formula  space group  case  method  formation enthalpy [eV/atom]  lab value
CaZr2C2O  No. 129  -  r2SCAN meta-GGA  -1.66  -
PtAg7  No. 225  -  r2SCAN meta-GGA  -0.03  -
perovskite BaZrS3  Pnma  -  r2SCAN+rVV10  -2.16  -
Ag2ZnTiS4  No. 82  -  HSE06 hybrid DFT  -0.81  -
In3AlP4  P-43m  -  r2SCAN meta-GGA  -0.46  -
ZnVReO7  P-3  -  r2SCAN+rVV10  -2.01  -
SnHPO3  Cc  -  r2SCAN+rVV10  -1.67  -
Na2NbSe2  No. 160  -  r2SCAN+rVV10  -0.92  -
Hf9Hg5C8  No. 164  -  r2SCAN meta-GGA  -0.82  -
LaPd2  Cmcm  -  r2SCAN meta-GGA  -0.84  -
Ag20Bi3TcF32  No. 82  -  r2SCAN meta-GGA  -1.54  -
HgI2-type ZnCl2  -  -  r2SCAN+rVV10  -1.42  ZnCl2 (tetragonal): formation enthalpy -415.1 kJ/mol, or -1.434 eV/atom (298 K)
Sc3MoO6  No. 206  -  r2SCAN+U  -3.45  -
Mn2Fe3As4  No. 84  -  r2SCAN meta-GGA  -0.20  -
CsTi2TaS6  No. 193  -  r2SCAN meta-GGA  -1.53  -
TlHf2BTe2  No. 164  -  r2SCAN+rVV10  -0.66  -
Mn8Ge  No. 139  -  r2SCAN meta-GGA  -0.04  -
Mg2Nb5Ir5Zn3Sb2  No. 44  -  r2SCAN meta-GGA  -0.44  -
B2O3  No. 167  -  r2SCAN meta-GGA  -2.51  B2O3 (hexagonal, P3121): formation enthalpy -1272 kJ/mol
Ca2Sc3HfO8  Pmn21  -  r2SCAN meta-GGA  -3.58  -
TiMoC2  No. 194  -  r2SCAN meta-GGA  -0.62  -
Be5Sb2Te4  No. 62  -  r2SCAN+rVV10  -0.31  -
CaPoO3  No. 148  -  r2SCAN meta-GGA  -2.00  -
Zn3Ga4Ge3N10  No. 4  -  HSE06 hybrid DFT  -0.38  -
Mo16Ga5Al7B16  Cmm2  -  r2SCAN meta-GGA  -0.36  -
W35C37H  No. 156  NM calculation  r2SCAN meta-GGA  -0.07  -
Ba3Cu2ScInO5Te2  C2/m  -  HSE06 hybrid DFT  -2.10  -
Cu5Ga3Te6I2  No. 217  -  r2SCAN+rVV10  -0.28  -
Pd3B  No. 12  -  r2SCAN meta-GGA  -0.25  -
Zr2Si3  No. 51  -  r2SCAN meta-GGA  -0.78  -
BeAl2SiO6  No. 62  -  r2SCAN+rVV10  -3.15  -
cristobalite-type BPO4  No. 82  -  r2SCAN meta-GGA  -2.48  -